Simulation summary

1. polar orthorhombic HfO2 (space group Pca2₁), (011) film at +3% biaxial strain, single domain, axis 1 the long one and 3 along the polarization as counted from fluorite: PBEsol (remark: not checked against measurements) elastic constant C44 84 GPa, elastic constant C55 54 GPa, elastic constant C66 108 GPa
2. polar o-phase HfO2 with Ce replacing 12.5% of the cations plane by plane, in adjacent cation planes normal to its b axis, stress-free, Hf28Ce4O64 cell, single domain, axis 1 the long one and 3 along the polarization as counted from fluorite: LDA (remark: not checked against measurements) elastic constant C44 87 GPa, elastic constant C55 91 GPa, elastic constant C66 124 GPa
3. cation–anion codoped Pca2₁ Hf0.5Zr0.5O2 (Sc on 6.25% of cation sites, F on 3.12% of anion sites), stress-free, one quasi-random Hf15Zr15Sc2O62F2 cell, single domain, axis 1 the long one and 3 along the polarization as counted from fluorite: HSE06 (remark: not checked against measurements) elastic constant C44 92 GPa, elastic constant C55 85 GPa, elastic constant C66 124 GPa
4. polar orthorhombic (Pca21) Hf0.5Zr0.5O2 with Lu on 6.25% of the cation sites and Ta on 6.25% of the cation sites, stress-free, one quasi-random Hf14Zr14Lu2Ta2O64 cell, single domain, axis 1 the long one and 3 along the polarization as counted from fluorite: PBEsol (remark: not checked against measurements) elastic constant C44 85 GPa, elastic constant C55 87 GPa, elastic constant C66 125 GPa
5. polar orthorhombic HfO2 (space group Pca2_1) with 12.5% of the cations replaced by Y and 12.5% by Nb, stress-free, one quasi-random Hf24Y4Nb4O64 cell, single domain, axis 1 the long one and 3 along the polarization as counted from fluorite: LDA (remark: not checked against measurements) elastic constant C44 89 GPa, elastic constant C55 92 GPa, elastic constant C66 133 GPa
6. polar orthorhombic (Pca21) ZrO2 with Sb on 6.25% of the cation sites and compensating vacancies on 1.56% of the O sites, stress-free, one quasi-random Zr30Sb2O63 cell, single domain, axis 1 the long one and 3 along the polarization as counted from fluorite: r2SCAN+rVV10 (remark: not checked against measurements) elastic constant C44 83 GPa, elastic constant C55 83 GPa, elastic constant C66 112 GPa
7. polar orthorhombic (Pca21) HfO2 with Al on 12.5% of the cation sites and compensating vacancies on 3.12% of the O sites, (111) film at -2% biaxial strain, one quasi-random Hf28Al4O62 cell, single domain, axis 1 the long one and 3 along the polarization as counted from fluorite: LDA (remark: not checked against measurements; a more distorted form of the stress-free polar phase is lower) elastic constant C44 77 GPa, elastic constant C55 47 GPa, elastic constant C66 110 GPa
8. polar orthorhombic (Pca21) ZrO2 with Y on 6.25% of the cation sites and Nb on 6.25% of the cation sites, (001) film at -2% biaxial strain, one quasi-random Zr28Y2Nb2O64 cell, single domain, axis 1 the long one and 3 along the polarization as counted from fluorite: LDA (remark: not checked against measurements) elastic constant C44 86 GPa, elastic constant C55 99 GPa, elastic constant C66 144 GPa